Calculated properties

Within DFT (r2SCAN), an O atom (bonded to 2 In and 2 Zn; 2.65 Å from the defect) at an O vacancy with one H 2.7 Å away (charge -1; as H on metal; the missing O was bonded to 1 In and 2 Zn; the metals nearest to the vacant site are Zn at 1.2 Å, Zn at 1.8 Å, In at 2.3 Å, Ga at 2.9 Å and Ga at 2.9 Å) in amorphous InGaZnO4 (remark: such values missed their lab check; a learned potential made the glass; metals trap two of the electrons, and in HSE06 such forms are almost never as stable as charge +1) is found to have an electric quadrupole coupling constant C_Q of the O-17 nucleus of 3.56 MHz and an electric-field-gradient (EFG) asymmetry η of 0.15.
t-Hf0.75Zr0.25O2:Al (P42/nmc) with 6.25% Al on the cation sublattice and 1.56% charge-compensating V_O on the O sublattice (no applied stress, one SQS realization with cell contents Hf23Zr7Al2O63) was studied in DFT-LDA (remark: the same calculation in r2SCAN+rVV10 missed its lab check; the tetragonal cell is distorted, and is tetragonal only on average), where its total energy difference with respect to the polar Pca2_1 polymorph equals 18.4 meV per formula unit.
Within DFT-LDA, wurtzite GaN with Ca on 16.7% of the cation sites and Si on 16.7% of the cation sites ((0001) film at 0% biaxial strain, one quasi-random Ga32Ca8Si8N48 cell, single domain) (remark: not checked against measurements) is found to have an elastic stiffness C11 of 285 GPa, an elastic stiffness C12 of 128 GPa, an elastic stiffness C13 of 105 GPa, an elastic stiffness C33 of 293 GPa and an elastic stiffness C44 of 76 GPa.
Within r²SCAN with half a core hole, an O atom (of a hydroxyl; neighbours In at 2.13 Å (which has 5 O), Zn at 2.16 Å (4 O), In at 2.22 Å (5 O); H at 0.976 Å; 0.98 Å from the defect) at interstitial H (charge +1; as a hydroxyl; nearest metals In at 2.6 Å, In at 2.7 Å, Zn at 2.9 Å, In at 3.2 Å and In at 3.3 Å) in amorphous phase of In-Ga-Zn-O with 4:2:3 cation stoichiometry (remark: such values missed their lab check; a learned potential made the glass) is found to have an O K-edge NEXAFS onset shift referenced to the same atom without the defect of 2.58 eV and an O K-edge XAS spectral centroid relative to that of the same atom in the absence of the defect of 1.49 eV.